DFT results

Compound & Space group & Method & Result \\
\hline
rhombohedral La8As3NS3 & R-3m & r2SCAN+rVV10 & arsenic 4p occupation number per atom 3.7; occupied As 4p band center relative to the Fermi level -2.42 eV; nitrogen 2p occupation number per atom 4.0; occupied N 2p band center relative to the Fermi level -3.05 eV; sulfur 3p occupation number per atom 4.5; occupied S 3p band center relative to the Fermi level -4.42 eV \\
Ni3Mn2Cr(PO4)6 & P1 & HSE & maximum absolute site-projected moment within Mn spheres 3.52 μ_B; maximum absolute site-projected moment within Cr spheres 1.74 μ_B; maximum absolute site-projected moment within Ni spheres 1.68 μ_B; maximum absolute site-projected moment within O spheres 0.10 μ_B \\
hexagonal Hf6ZnSn2 & P-62m & r²SCAN & hafnium 5d occupation number per atom 3.1; occupied Hf 5d band center relative to the Fermi level -1.51 eV; zinc 3d occupation number per atom 9.9; occupied Zn 3d band center relative to the Fermi level -7.33 eV; tin 5s occupation number per atom 1.3; occupied Sn 5s band center relative to the Fermi level -8.00 eV \\
tetragonal Ni2RhGa & P4/mmm & r²SCAN & second-order elastic constant C11 257 GPa; second-order elastic constant C12 227 GPa; second-order elastic constant C13 155 GPa; second-order elastic constant C33 259 GPa; second-order elastic constant C44 112 GPa; second-order elastic constant C66 144 GPa \\